Simulation summary

## Na₅P₃O₁₀·6H₂O in P1̄
HSE results
calculated smallest valence-to-conduction band separation at the same k-point: 6.45 eV
calculated electronic band gap E_g with SOC included: 6.45 eV

## BaPtO₃ (barium platinate) in C2/m
HSE results
calculated smallest valence-to-conduction band separation at the same k-point: 3.76 eV
calculated electronic band gap E_g with SOC included: 3.41 eV
calculated direct gap E_g,dir with spin-orbit coupling included: 3.62 eV

## PtSr₂BaO₆ in P2₁/c
HSE results
calculated smallest valence-to-conduction band separation at the same k-point: 0.99 eV

## TiAt₂Br in Amm2
r2SCAN+rVV10 results
calculated smallest valence-to-conduction band separation at the same k-point: 0.47 eV
calculated electronic band gap E_g with SOC included: 0.42 eV
calculated direct gap E_g,dir with spin-orbit coupling included: 0.46 eV

## ZnSrNa₂Sb₂ in Pmc2₁
HSE results
calculated smallest valence-to-conduction band separation at the same k-point: 0.63 eV
calculated electronic band gap E_g with SOC included: 0.43 eV
calculated direct gap E_g,dir with spin-orbit coupling included: 0.43 eV

## EuOF (europium oxyfluoride) in P4/nmm
HSE results
calculated smallest valence-to-conduction band separation at the same k-point: 3.04 eV

## Ca₃Bi₂ (calcium bismuthide) in R3̄c
HSE results
calculated smallest valence-to-conduction band separation at the same k-point: 1.24 eV
calculated electronic band gap E_g with SOC included: 0.91 eV
calculated direct gap E_g,dir with spin-orbit coupling included: 0.91 eV

## ordered MoSe₁.₅S₀.₅ in P6̄m2
HSE results
calculated smallest valence-to-conduction band separation at the same k-point: 0.91 eV
calculated electronic band gap E_g with SOC included: 0.72 eV

## C₁₃H₁₆N₄O₄S in P1̄
HSE results
calculated smallest valence-to-conduction band separation at the same k-point: 2.74 eV
calculated electronic band gap E_g with SOC included: 2.74 eV

## UCu₂Ba₂S₅ in C2/m
HSE results
calculated smallest valence-to-conduction band separation at the same k-point: 1.82 eV

## Sn₂PbCl₆ in P2₁/c
r2SCAN+rVV10 results
calculated smallest valence-to-conduction band separation at the same k-point: 2.98 eV
calculated electronic band gap E_g with SOC included: 2.58 eV

## TaU₃Na₃N₈ in R3̄m
r²SCAN results
calculated smallest valence-to-conduction band separation at the same k-point: 0.59 eV
calculated electronic band gap E_g with SOC included: 0.35 eV

## CuNaK₄As₂ in P6₃/mmc
HSE results
calculated smallest valence-to-conduction band separation at the same k-point: 0.96 eV
calculated electronic band gap E_g with SOC included: 0.89 eV

## V₂MnCs₂O₆Br₂ in Cmm2
HSE results
calculated smallest valence-to-conduction band separation at the same k-point: 3.17 eV

## CaTiS₃O₁₂ in R3c
HSE results
calculated smallest valence-to-conduction band separation at the same k-point: 4.04 eV
calculated electronic band gap E_g with SOC included: 4.03 eV

## C₂₈H₄₆Li₂N₄ in P1̄
HSE results
calculated smallest valence-to-conduction band separation at the same k-point: 1.22 eV
calculated electronic band gap E_g with SOC included: 1.20 eV